Crystal, Space group, System, Theory, Remark, Specific surface energy [J/m2]
intermetallic YAgCu, I4mm, "(110)-oriented surface, 12.5 Å thick film", LDA, doubtful: it includes the strain energy of another functional's geometry, 1.2
Cu2SnSSe2, Cmc21, "(110)-oriented surface, 17.6 Å thick film", PET-OMat-S (machine-learned potential), -, 0.3